Computed values

* CoFeSb4 [P2/m, #10]: DFT (PBEsol) mean bond length between the Fe site and its 6 nearest neighbours 2.535 Å
* FeNiP2S6 [C2, #5]: rev-vdW-DF2 mean bond length between the Fe site and its 6 nearest neighbours 2.471 Å